First-principles data

Crystal	Method	Energy relative to the starting structure [eV]
Si: silicon with 2 P added and 3 Si removed, in charge state +1, structure ddafbe	PBEsol	-0.47